Computed values

When a Cu-on-Mg substitution (Cu_Mg) in trigonal MgCaS₂O₈ (P-3m1) (1 in 6) is calculated with r2SCAN, the lattice parameter a is 5.087 Å, the unit cell dimension c is 6.620 Å, the average of the 6 shortest interatomic distances from the doping site is 2.067 Å and the volumetric strain based on volume per atom is 0.106 %.